Calculated properties

YPaO4 (I41/amd) by DFT (PBEsol) => incompressibility 209 GPa
tetragonal TiPbO3 by GW (G0W0 from PBEsol) => calculated minimum direct band gap 3.976 eV
SrPbRu2O6 (I-42m), -2% biaxial strain in the (110) plane by DFT (PBEsol) => magnetization M 0.23 μ_B/atom
SnNiCu2 (Pm), -1% uniaxial strain parallel to [100] by DFT (PBEsol) => unit cell dimension a 4.627 Å, cell length b 4.285 Å, c-axis lattice parameter 5.345 Å, density 9.542 g/cm^3, mean NN distance 2.573 Å, distance from copper to the closest atom in its first coordination shell 2.534 Å